Calculated properties

formula, space group, system, method, remark, result
3C-SiC, F-43m, "copper atom occupying a silicon lattice site, 3C polytype, charge +1, spin 1, about C3v symmetry, nucleus: Si with 4 C at 1.88 to 1.89 Å, 3.06 Å from the atom with the most spin, mean of 3 alike", DFT-HSE06, the isotropic part lacks core polarization, ²⁹Si A-tensor principal component of least magnitude 8.78 MHz; ²⁹Si hyperfine parameter A_2 (principal values ordered by magnitude) 9.08 MHz; largest-magnitude principal value of the ²⁹Si hyperfine tensor 9.47 MHz
a Si vacancy near the interface of pseudomorphic Si on Si0.75Ge0.25(001), -, "2.1 Å into the Si0.75Ge0.25 from interface 1, at a site bonded to 4 Si", DFT-r2SCAN, one site in one model; a nearby site is lower; a lower state of another sort isn't counted; the same calculation in HSE06 missed its lab check, effective U for charge state +1 0.15 eV; effective U for charge state 0 0.37 eV; effective U for charge state -1 0.10 eV
β-Si3N4 (0001) surface without adsorbates, -, "Cl atom (bonded to Si of the surface; one of 2 alike) of reacted Cl2 (split into 2 × Cl (on Si)), areal coverage of 0.67 per square nanometer", PBEsol ΔSCF on r2SCAN+rVV10 geometries, "not checked against measurements; the surface is metastable, as it has a lower form; other products may be lower", Cl 2p3/2 BE shift (reference: Cl attached to Cl in Cl2 vapor) -3.51 eV
splitting of surface-bound SiH2I2 into adsorbed SiHI2 and one hydrogen adatom on the silicon-terminated (10-12) face of NbSi2 precovered with 5.2 iodine atoms per square nanometer, -, slab area 1.53 × 10⁻¹⁴ cm² per cell, rev-vdW-DF2, this method missed its lab check on clean surfaces' barriers; the surface itself rearranges; any barrier to entering the layer is left out, E_TS − E(gas-phase reactant) -0.02 eV
alpha-Al2O3, -, "molybdenum atom occupying an aluminum lattice site, charge state -1, total spin 1, approximate point group C3", DD-PBE0 on HSE06 geometries, -, combined contribution of all aluminum atoms to the net spin magnetisation 0.04 electrons; combined contribution of all molybdenum atoms to the net spin magnetisation 1.60 electrons; combined contribution of all oxygen atoms to the net spin magnetisation 0.36 electrons
single Cl adatom on 2% biaxially tensile-strained freestanding monolayer 2H-WS2, -, -, r2SCAN+rVV10, such values missed their lab check, (+1/0) charge transition level above the VBM -0.05 eV; donor ionization energy (+1/0) 1.52 eV; ε(+1/0) − E_vac -5.86 eV; acceptor ionization energy (0/−1) 0.96 eV; (0/−1) charge transition level below the CBM 0.51 eV; ε(0/-1) − E_vac -4.86 eV
non-polar orthorhombic (Pbcn) Hf0.5Zr0.5O2 with Se on 3.12% of the anion sites, -, "fully relaxed Hf16Zr16O62Se2 supercell, one special quasi-random structure", HSE06 on r2SCAN+rVV10 geometries, not checked against measurements, total energy difference with respect to the polar Pca2_1 polymorph -29.9 meV per formula unit
a free-standing (100) film of 6 cation layers cut from polar orthorhombic (Pca21) ZrO2, -, "polar axis c, with 1 × (3 O replaced by 2 N) on each face per 26 Å² cell", r2SCAN+rVV10, not checked against measurements, "layer-averaged bond length for cation layer 1 (layer 1 outermost, both faces averaged) 2.085 Å; layer-averaged bond length for cation layer 2 (layer 1 outermost, both faces averaged) 2.138 Å; layer-averaged bond length for cation layer 3 (layer 1 outermost, both faces averaged) 2.146 Å"
"indium zinc oxide (amorphous, 1 In per 5 Zn)", -, "In atom (bonded to 6 O; 2.76 Å from the defect) at interstitial H (charge +1; as a hydroxyl; nearest metals Zn at 2.2 Å, Zn at 2.4 Å, Zn at 2.6 Å, Zn at 2.7 Å and In at 2.8 Å)", LAK on r2SCAN geometries, "such values missed their lab check, which had only other elements; a learned potential made the glass", C_Q(¹¹⁵In) -95 MHz
"indium gallium oxide (amorphous, 1 In per 1 Ga)", -, "O atom (bonded to 1 In and 2 Ga; 3.51 Å from the defect) at interstitial H (charge +1; as a hydroxyl; nearest metals In at 2.7 Å, In at 2.7 Å, In at 2.8 Å, Ga at 3.0 Å and Ga at 3.4 Å)", HSE06 on r2SCAN geometries, "such values missed their lab check; a learned potential made the glass; the sign means little, as η is near 1", nuclear quadrupole coupling constant C_Q of ¹⁷O 4.43 MHz
the reaction ScCp3(g) + SiH3N(CH3)2(g) → ScSi(s) + 3 CpH(g) + CH3NCH2(g) + 1/2 H2(g), -, -, r2SCAN+rVV10//rev-vdW-DF2, "this method missed its lab check, putting depositions too far uphill", "ZPE-uncorrected reaction energy (electronic energies only) 3.31 eV; reaction free energy ΔG(T = 200 °C, p_i = 1 bar for each gas) 1.39 eV; reaction free energy ΔG(T = 300 °C, p_i = 1 bar for each gas) 1.01 eV; reaction free energy ΔG(T = 400 °C, p_i = 1 bar for each gas) 0.64 eV"
Ti at the Σ9 (114)[1-10] symmetric tilt grain boundary in bcc W, -, one solute atom per 0.85 nm², RPBE, the same calculation in r2SCAN missed its lab check, "impurity segregation energy from substitutional solution in bulk tungsten, energetically most favourable site (negative if bound) -0.44 eV"
indium phosphide InP, F-43m, "S_P at the P core of the 30° Shockley partial dislocation, Burgers vector 1/6⟨112⟩, line along ⟨110⟩, glide plane (111), core structure: glide set, with its core atoms paired along the line, one defect per 16.7 Å of line", HSE06 on r2SCAN geometries, "not checked against measurements; includes the potential of a charged line, which depends on the cell", "+1/-1 charge-state transition energy at the dislocation core, referenced to the bulk valence band edge 0.72 eV"
clean (10-10) facet of AlN, -, "ordered monolayer of the amine C18H39N (R-NH2 → RNH2*, R = octadecyl), coverage 2.59 molecules nm⁻², 2 per surface cell", optB88-vdW on rev-vdW-DF2 geometries, "this kind of calculation missed its lab check; such changes were mostly too negative; protons moved, so the layer isn't quite the equation's product", "surface-dipole contribution to the work function change on coating (vacuum-level step, no band bending) -0.91 eV"
amorphous InGaZnO4 with 6.9 OH per nm², -, "band of the bend of OH bonded to Ga and In (mixed with the bend of OH bonded to two Zn; the 3rd highest in wavenumber of 4 such; one mode per cell) at the reacting site before the step O-H* + WF6 → O-WF5* + HF, 1.2 nm² cell", DFT-PBEsol, "such values missed their lab check in r2SCAN+rVV10; one small patch, and a learned potential made the glass", wave number (harmonic) 837 cm-1
amorphous phase of In-Ga-Zn-O with 3:2:1 cation stoichiometry, -, "In atom (with a share of the trapped electrons; neighbours O at 2.06, 2.20, 2.25, 2.26 and 2.42 Å; nearest metal In at 2.93 Å; 3.33 Å from the defect) at an O vacancy holding one H (charge -1; as H on metal; the missing O was bonded to 2 In and 1 Ga; nearest metals Ga at 1.9 Å, In at 2.3 Å, In at 2.3 Å, In at 3.3 Å and In at 3.5 Å)", DFT-r2SCAN, "not checked against measurements; a learned potential made the glass; it may ionize in a larger cell; metals trap two of the electrons, and in HSE06 such forms are almost never as stable as charge +1; without the cell's charged background, about 0.2 eV higher per unit of positive charge; with the core hole its sign may differ", "initial-state In 1s core-level shift (CLS) from the mean In binding energy in the defect-free film 0.12 eV; ΔE_B(In 1s, initial state) with respect to the same site in the defect-free cell 0.21 eV"
zinc oxide ZnO, P63mc, "Al substituting for Zn at an a-type threading edge dislocation (TED), Burgers vector 1/3⟨11-20⟩, line along [0001], glide plane (1-100), core structure: 8 ring, one defect per 10.4 Å of line", DFT-r2SCAN, this method missed its lab check in Si, "E_b to the dislocation (E_b > 0 attractive), E_F − E_VBM = 0.18 eV 0.38 eV; E_b to the dislocation (E_b > 0 attractive), E_F − E_VBM = 1.19 eV 0.38 eV"
bare (111)-oriented nickel surface, -, "surface Ni atom (bonded to 9 Ni, and to N of the adsorbate; 0.1 Å above the adsorbate-free surface's top heavy atom) beside the adsorbed product of the step NH3 → NH2* + H* (NH3 dissociates at a bond to H), areal coverage of 1.20 per square nanometer", PBEsol ΔSCF on r2SCAN+rVV10 geometries, "its calibration, in a metal, may not carry over; the product may have lower forms; about the mean of a spin-split line", "Ni 2p3/2 binding energy (referenced to the Fermi level, calibrated to one measured line) 852.27 eV"
non-crystalline ZrSiO4, -, one H2 molecule, r2SCAN+rVV10, not checked against measurements; a learned potential made the glass, "median of E_TS − E_gas for permeation over 5 cells (TS: highest point of the easiest path through the glass, gas: free-gas reference state) 0.93 eV; ZPE-corrected E_a for permeation (energy maximum on the lowest-barrier route through the amorphous solid, relative to the free gaseous permeant, median of 5 cells) 1.10 eV; median migration energy E_m of 5 model cells (deepest site to the peak of the lowest-barrier path across the glass) 1.07 eV; ZPVE-corrected diffusion energy barrier (top of the easiest percolation path through the glass, lowest-energy site taken as zero, median over 5 cells) 1.16 eV"
rutile GeO2, P42/mnm, "Mo on Ge's site, charge 0, spin 1, about D2h symmetry, nucleus: Ge with 6 O at 1.86 to 1.92 Å, 2.92 Å from the atom with the most spin, mean of 2 alike", DD-PBE0 on HSE06 geometries, the isotropic part lacks core polarization, isotropic component of the germanium-73 hyperfine tensor -20.4 MHz; b(⁷³Ge) (hyperfine tensor with A∥ = a + 2b) -0.28 MHz
titanium silicide Ti5Si3, P63/mcm, "random distribution of silicon vacancies, defects on 6.2 out of 100 sites in the crystal or 17% of silicon positions, ferromagnetic start, no atomic motion, orientational average, majority and minority spins conducting in parallel", r2SCAN + Kubo-Greenwood on PBEsol geometries, "spin mixing could raise it; the host has few or slow carriers, so it may be off severalfold; some moments ended antiparallel, which may not be the lowest order; this functional tends to overestimate metals' moments; relaxed without spin", residual electrical resistivity 176 micro-ohm cm; concentration-normalised residual resistivity of the defects 28 μΩ cm per % of sites
TMS-functionalized amorphous SiO2 with 2.1 O-TMS groups/nm² and 2.1 OH groups/nm², -, "etch step (*O)3Si(OH) + HF(g) + H2O(g) → (*O)3SiF + H2O(g) + H2O(g) (HF replacing OH, with H2O as the proton's relay), surface Si with pre-reaction bonds to O of 1.60, 1.61, 1.62 and 1.65 Å, of which the 1.62 Å one breaks, lateral cell area 1.45 nm²", transition-state theory on HSE06-D3(BJ)//r2SCAN+rVV10 with a CCSD(T) cluster correction, r2SCAN+rVV10 missed its lab check on barriers; one patch of a glass that a learned potential made; one site of one small amorphous model; the products lie above the transition state, log10(k/s⁻¹) for barrier crossing from the adsorbed state at 25 °C -4.8; log10(k/s⁻¹) for barrier crossing from the adsorbed state at 250 °C 2.0; log10(k/s⁻¹) for barrier crossing from the adsorbed state at 600 °C 5.6
interstitial O near the interface of amorphous HfO2 on amorphous Al2O3, -, "5.8 Å into the amorphous HfO2 from interface 1, bonded to 3 Hf + 1 O at charge +2, bonded to 4 Hf at charge -2", DFT-HSE06, one site in one model; this method missed its lab check; includes rebonding, configuration coordinate displacement ΔQ for the +2/0 transition 25.2 amu^½ Å
Si2H6 on Si-terminated TaSi2(10-12) with a preadsorbed N(CH3)2 density of 3.9 × 10¹⁴ cm⁻², -, slab area 1.53 × 10⁻¹⁴ cm² per cell, optB88-vdW//rev-vdW-DF2, the same calculation in rev-vdW-DF2 missed its lab check on clean surfaces; an adsorbed state may be short-lived; an adsorbate has partly split; it may split as it lands; it binds differently on the clean surface, adsorption energy difference from the bare surface (positive if weaker) 0.71 eV